HSEsol predicts that C<sub>18</sub>H<sub>4</sub>I<sub>4</sub>N<sub>4</sub>S<sub>4</sub> [P-1, No. 2] (P = 2 GPa) (remark: doubtful) has an electron effective mass of 1.19 m_0.
DFT-LDA predicts that CsCdN<sub>3</sub>O<sub>6</sub> [R3, No. 146] (remark: doubtful) has an electron effective mass of 7.39 m_0.